Simulation summary

Ru(0001) surface with a full monolayer of hydrogen adsorbed at fcc sites, reaction Hf(NEtMe)4 → C12H31HfN4* + H* (by C-H scission; Hf(NEtMe)4 = tetrakis(ethylmethylamido)hafnium), slab cell with a surface area of 1.01 nm² by optB88-vdW//r2SCAN+rVV10 (remark: not checked against measurements) → energy of the adsorbed products relative to the separated reactants, with surface annealing -0.86 eV
Ge(100)-(2×1), with one H on each dimer atom, reaction Ge-H* + MoF6 → Ge-MoF5* + HF, 1.28 nm² cell by r2SCAN+rVV10 (remark: this method missed its lab check on barriers; an electron probably moves on adsorption; the path was followed in a higher electronic state) → activation barrier relative to the adsorbed state 1.45 eV
bare W(110) surface, reaction [C4H9S]* + Ru(tmm)(CO)3 → [C4H9S]Ru(tmm)(CO)2* + CO (Ru(tmm)(CO)3 = tricarbonyl(trimethylenemethane)ruthenium) at a full inhibitor layer of butanethiol (bound by BuSH → C4H9S* + ½ H2; 6.1 per nm²), less one molecule per cell,, slab cell with a surface area of 1.48 nm² by rev-vdW-DF2//r2SCAN+rVV10 (remark: not checked against measurements; from a constrained structure, not a true saddle; the reference layer relaxed to a lower form; the top may be a constrained point on the way into the layer) → E_TS − E(separated reactants) 2.00 eV
clean TiN (100) facet, reaction C2H2N3* + H2 → triazole + H* at a full inhibitor layer of 1,2,4-triazole (bound by triazole → C2H2N3* + ½ H2; 5.6 per nm²), 1.78 nm² supercell, gas pressure 10 Pa by transition-state theory on optB88-vdW//r2SCAN+rVV10 (remark: r2SCAN+rVV10 missed its lab check on layers' densities and losses) → Arrhenius activation energy for desorption of the gaseous product at 250 °C 1.12 eV, log10 of the first-order rate constant for desorption of the gaseous product in s⁻¹ at 250 °C 7.6